First-principles data

Formula; Symmetry; Theory; Structural energy difference ΔE relative to the bcc phase [meV atom⁻¹]
Cr; Fm-3m; CHGNet 0.3.0 (machine-learned potential); 124.5
omega-phase titanium; -; spline MEAM (force field); -116.0